Simulation summary

According to harmonic transition-state theory on rev-vdW-DF2, the surface reaction RhCl(CO)2_ads → Rh(CO)2_ads + Cl_ads on Rh(211) with 10.3 × 10¹⁴ cm⁻² of preadsorbed B (lateral cell area: 1.07 nm²) (remark: this method missed its lab check on clean surfaces' barriers; may be too fast, as any rise to the separated fragments isn't counted) has a log10 of the reaction probability per gas-surface collision at 300 °C of 0.0.

According to r²SCAN+rVV10, the reaction O-H* + SnI4 → O-SnI3* + HI (first ligand exchange) on hydroxylated bixbyite In2O3(111), with 3.4 bridging OH per nm² (1.78 nm² cell) has a ΔE_ZPE of adsorption, prior to reaction of 0.02 eV and a ZPE(separated products) − ZPE(separated reactants) of -0.15 eV.